compound  symmetry  functional  remark  energy of mixing from YN and LuN in the Fm-3m structure [meV/atom]
YLuN2  P4/mmm  PBEsol  doubtful: it includes the strain energy of another functional's geometry  15.73